Simulation summary

compound & case & method & remark & result \\
\hline
bare RuAl(110) & surface Ru atom (bonded to H, 6 Al and 4 Ru; level with the adsorbate-free surface's top heavy atom; one of 2 alike) beside reacted HBr (split into Br (on Al and Ru) and H (on Ru)), coverage 1.00 per nm² & r2SCAN ΔSCF on r2SCAN+rVV10 geometries & its lab check passed, but had no case like this; its calibration, in a metal, may not carry over; other products may be lower & core-level Ru 3d5/2 binding energy (from the Fermi level, calibrated to one measured line) 278.62 eV \\
clean Ru(0001) surface & surface Ru atom (bonded to 9 Ru, and to 2 C of the adsorbate; 0.1 Å above the adsorbate-free surface's top heavy atom; one of 2 alike) beside intact adsorbed thiophene, θ = 0.99 nm⁻² & r2SCAN ΔSCF on r2SCAN+rVV10 geometries & its lab check passed, but had no case like this; at best metastable, as a reacted form is lower & core-level Ru 3d5/2 binding energy (from the Fermi level, calibrated to one measured line) 279.71 eV; core-level Ru 3d5/2 binding-energy shift (relative to the substrate's own line) -0.29 eV; initial-state part of the Ru 3d5/2 shift (relative to the substrate's own line) -0.33 eV; final-state (screening) part of the Ru 3d5/2 shift (relative to the substrate's own line) 0.04 eV \\